DFT results

H-terminated Si(001)-(2×1), reaction Si2H6(g) + H* → Si2H5* + H2(g) (exchange with a surface group; the molecule's Si atom gives one of its own H atoms to the leaving group, and takes the surface's) at a surface Ge atom next to Si, 2.36 nm² supercell by transition-state theory on HSE06-D3(BJ)//r2SCAN+rVV10 (remark: not checked against measurements) -> log10 k<sub>ads</sub>→TS (k in s⁻¹) at 800 °C 3.7, log10 k<sub>ads</sub>→TS (k in s⁻¹) at 1000 °C 5.4
clean silicon (001) surface with the 2×1 reconstruction, reaction NH3(g) → NH2* + H* (dissociative adsorption) at facing atoms of two dimer rows (bare Si and bare Si), cell area 2.36 nm² by transition-state theory on rev-vdW-DF2//r2SCAN+rVV10 (remark: r2SCAN+rVV10 missed its lab check on barriers; the path was followed in a higher electronic state) -> log10 surface reaction rate constant (s⁻¹, from the adsorbed state, 1000 °C) 8.9
bare α-quartz SiO2(0001), closed by siloxane bridges, reaction HfCl4 → HfCl3* + Cl* (dissociative adsorption), 1.44 nm² supercell by transition-state theory on r2SCAN+rVV10 (remark: this method missed its lab check on barriers; a lower path may exist; may be largely strain; the saddle may be that of another motion) -> log10 k<sub>ads</sub>→TS (k in s⁻¹) at 300 °C -23.5, log10 k<sub>ads</sub>→TS (k in s⁻¹) at 400 °C -18.2